Simulation summary

| formula | symmetry | system | method | ZPL energy for electron capture by the +1 charge state [eV] | Franck–Condon relaxation energy on electron trapping by the +1 charge state [eV] | ⟨ħω⟩ (e⁻ capture, initial q = +1) [meV] | HR factor S, lower limit (e⁻ capture, charge state +1) | classical barrier for nonradiative electron capture in the +1 charge state [eV] | luminescence band maximum for radiative capture of an electron by the defect with charge +1 [eV] |
|---|---|---|---|---|---|---|---|---|---|
| Cs2Ac2ZrSe6 | C2/m | substitutional Tm on the Ac site | r2SCAN+rVV10 with HSE06 band edges | 2.17 | 0.94 | 18 | 53.0 | 0.40 | 1.23 |